DFT results

Within PBEsol, monoclinic AlGaNP(010) (Cm) (thickness t = 8.7 Å) is found to have a surface energy of 0.8 J/m2.